trigonal Ti<sub>2</sub>VCu<sub>3</sub> [P3m1], at 15 GPa; DFT-PBEsol; average DOS within approximately ±0.2 eV of the Fermi level 0.827 states/eV per atom
Fe4Co3Mn [P4/mmm]; DFT-PBE; average DOS within approximately ±0.2 eV of the Fermi level 0.893 states/eV per atom; spin polarisation near the Fermi level -9.58 %; largest local spin magnetic moment μ<sub>spin</sub> 2.720 μB